Simulation summary

α-quartz O2Si (space group P3221), (Al_Si–K_i) defect complex, charge +1, spin 1/2, about C1 symmetry, nucleus: K with 8 O at 2.42 to 3.09 Å, part of the defect, 3.24 Å from the atom with the most spin by r²SCAN on HSE06 geometries (remark: HSE06, which gave the structure, may spread the hole too far; the isotropic part lacks core polarization) → isotropic ³⁹K hyperfine coupling a -0.32 MHz, anisotropic ³⁹K hyperfine constant b (A∥ = a + 2b) 0.04 MHz